DFT results

orthorhombic Na₂Pt₄Sb₃ (sodium platinum antimonide) (Cmce) by r²SCAN -> mass per unit volume 10.79 g/cc, E_hull (compound itself excluded from the hull) 53 meV per atom, cohesive energy per atom 4.08 eV per atom, DOS at the Fermi level 0.39 per eV per atom
monoclinic NaBi₅Ta₄O₁₈ (sodium bismuth tantalum oxide) (Cm) by r²SCAN -> mass per unit volume 9.12 g/cc, E_hull (compound itself excluded from the hull) -1 meV per atom, cohesive energy per atom 5.72 eV per atom